Simulation summary

compound	case	functional	remark	result
6-atom Ag cluster on Ru(0001), with a full layer of H in fcc hollows	lowest total energy among the structures sampled, no cluster-surface reaction	RPBE	the same calculation in r2SCAN+rVV10 missed its lab check	binding energy per atom against isolated adatoms (positive if bound) 0.33 eV; energy to detach one atom as an isolated adatom 0.30 eV; energy per atom relative to the bulk metal 0.57 eV; binding energy per atom against free atoms (positive if bound) 1.44 eV; energy to split into adsorbed clusters of 4 and 2 atoms 0.37 eV; energy to split into adsorbed clusters of 3 and 3 atoms 0.18 eV
gaseous AlMe3(thf)	name: trimethyl(tetrahydrofuran)aluminium	r²SCAN-D4//ωB97X-D3(BJ)	not checked against measurements	vertical ionization energy 8.27 eV; adiabatic ionization energy 7.42 eV
decomposition of chemisorbed or physisorbed CH2NH to surface-bound CHNH and H on Al/Ir-terminated IrAl(110)	-	harmonic transition-state theory on rev-vdW-DF2	this method missed its lab check on barriers	log10 of the forward rate constant in s⁻¹ (200 °C) 8.6; log10 of the forward rate constant in s⁻¹ (300 °C) 9.4; log10 of the forward rate constant in s⁻¹ (400 °C) 10.0; log10 of the backward rate constant in s⁻¹ (300 °C, per site at unit coverages) 4.8; log10 of the reaction probability per collision from the gas (300 °C) 0.0
pristine RuAl (110) facet	F atom (bonded to B, and to Al of the surface) of intact adsorbed BF3, coverage = 1.00/nm2	PBEsol ΔSCF on r²SCAN+rVV10 geometries	not checked against measurements	core-level F 1s binding-energy shift (relative to F bonded to B in gaseous BF3, after adding the adsorbate-free surface's work function) -4.11 eV